Calculated properties

vdW-DF-C09 predicts that ZnAuP$_3$ (C2/m) has a mean density of states in a window of roughly ±0.4 eV centred on E$_F$ of 0.257 states/eV per atom.
DFT (LDA) gives MoTiC (P3m1) a mean density of states in a window of roughly ±0.2 eV centred on E$_F$ of 0.678 states/eV per atom and a mean magnitude of the group velocity on the Fermi surface of 2.017 10⁵ m/s.
DFT-PBEsol gives a (010) slab of W$_3$Nb (Cmmm) (6.7 Å film) an average nearest-neighbor distance of 2.707 Å, a z$_{max}$ − z$_{min}$ of the slab's atomic positions of 4.636 Å and a minimum atomic pair distance r$_{min}$ of 2.672 Å.
DFT-r2SCAN predicts that a (010) slab of monoclinic KO$_3$Cl (16.8 Å film) has an E$_{vac}$ − E$_{CBM}$ of 1.3 eV.